Simulation summary

- monoclinic CoSc6Zn3 (P21/m, #11): r²SCAN mean net atomic charge of Sc from Bader analysis 1.29 e, mean net atomic charge of Co from Bader analysis -2.49 e, mean net atomic charge of Zn from Bader analysis -1.76 e
- Ag2MgGaF7 (Imma): r²SCAN shifted to the HSE06 gap long-wavelength index of refraction 1.54, optical dielectric constant 2.37, n at 589 nm 1.55, long-wavelength Δn 0.002, double refraction for 589 nm light 0.002, Abbe number Vd 64